First-principles data

PuSn2 (space group I4_1/amd, No. 141)
functional: r²SCAN
Pu 6d partial density of states at the Fermi level per eV per Pu atom: 0.31
Pu 5f partial density of states at the Fermi level per eV per Pu atom: 1.93
Sn 5s partial density of states at the Fermi level per eV per Sn atom: 0.036
Sn 5p partial density of states at the Fermi level per eV per Sn atom: 0.24

RbPuGeS4 (space group P-1, No. 2)
functional: r2SCAN+rVV10
hole effective density of states (Nv) at 300 K: 8.1e+20 cm^-3
spacing between the uppermost valence band and the next one of like spin: 0.03 eV
ΔE to VB top of opposite spin: 0.98 eV

Sn2P2Se6 (space group P2_1/c, No. 14)
functional: r2SCAN+rVV10
shear modulus of elasticity: 14.7 GPa
E: 37.0 GPa
transverse contraction ratio: 0.26
ρ_calc: 4.97 g cm⁻³
modulus of hydrostatic compression: 24.9 GPa
universal anisotropy index (5G_V/GR + KV/KR − 6): 1.5
experimental value: density = 5.056 g/cm³ (single crystal, calculated from X-ray cell)

Hf3Rh2Sn3 (space group P-62m, No. 189)
functional: r²SCAN
5d-projected electron count per Hf site in the occupied bands: 3.0
occupied Hf 5d band centre relative to EF: -2.97 eV
4d-projected electron count per Rh site in the occupied bands: 8.3
occupied Rh 4d band centre relative to EF: -3.15 eV
5s-projected electron count per Sn site in the occupied bands: 1.3
occupied Sn 5s band centre relative to EF: -8.14 eV

Tl3Mn2HfSe6 (space group C2/m, No. 12)
functional: r2SCAN+rVV10
average Bader charge of Tl: 0.55 e
average Bader charge of Mn: 1.20 e
average Bader charge of Hf: 2.10 e
average Bader charge of Se: -1.02 e

InGeSe3 (space group P-31m, No. 162)
functional: r2SCAN+rVV10
principal EFG component Vzz at the In site: -1.75 ×10²¹ V/m²
In-site field-gradient asymmetry parameter: 0.00
In quadrupolar coupling constant CQ (absolute value): 32.7 MHz
highest In NQR frequency: 5.46 MHz
principal EFG component Vzz at the Ge site: -6.87 ×10²¹ V/m²
Ge-site field-gradient asymmetry parameter: 0.00

Ra2VBr6 (space group P21/c)
functional: r2SCAN+U+rVV10
total magnetic moment per atom: 0.00 μ_B/atom

Cs2InSb (space group Amm2)
functional: r2SCAN+rVV10
formation energy per atom: -0.48 eV/atom

BaBPO5 (space group P3121)
functional: HSE
calculated electronic band gap: 7.53 eV

Ba2Pd3Zn (space group Pmm2, No. 25)
functional: r²SCAN
principal EFG component Vzz at the Zn site: 8.63 ×10²¹ V/m²
Zn-site field-gradient asymmetry parameter: 0.06
Zn quadrupolar coupling constant CQ (absolute value): 25.5 MHz
highest Zn NQR frequency: 7.63 MHz

Ba3MgSi2 (space group Ibam)
functional: r²SCAN
energy offset between the first and second valence bands: 0.09 eV

EuZnSn (space group Pnma, No. 62)
functional: r²SCAN
mean atomic volume: 24.8 Å³ per atom